Zr₃InC in No. 12, (110) slab, 8.4 Å thin film; DFT-PBEsol; density of electronic states g(E) within roughly 0.2 eV on either side of the Fermi level: 0.831 states/eV per atom
Hf₃Zr₃C₄N₂ in No. 164, neutral Zr vacancy (next to 3 C and 3 N), calculated in a cell of 36 atoms; DFT-r2SCAN; average outward relaxation of the first-neighbor shell around the defect: 0.145 angstrom; largest atomic shift in the host crystal: 0.149 angstrom